DFT results

With PBEsol on HSE06 geometries, we obtain for the v_O–Ti_Hf complex in orthorhombic HfO2 (space group Pca21) (charge -1, spin 1/2, on the O site with 4 Hf at a mean 2.18 Å, about C1 symmetry, nucleus: Hf with 7 O at 2.03 to 2.25 Å, 3.91 Å from the atom with the most spin) (remark: hardly checked against measurements for such a metal; the electron may be partly the host's own; the isotropic part lacks core polarization) an isotropic ¹⁷⁷Hf hyperfine coupling a of 6.88 MHz and an axial ¹⁷⁷Hf hyperfine coupling b (A∥ = a + 2b) of 0.39 MHz.